{"formula": "half-Heusler ZrPtGe", "case": "on the lattice of TiPtGe", "xc": "DFT (PBE)", "remark": "without LO-TO splitting", "highest optical phonon frequency at Γ [1/cm]": 247}
{"formula": "Pb₂SnHf₃O₉", "sg": "P3̄m1", "xc": "SevenNet-0 (machine-learned potential)", "remark": "without LO-TO splitting", "highest optical phonon frequency at Γ [1/cm]": 818}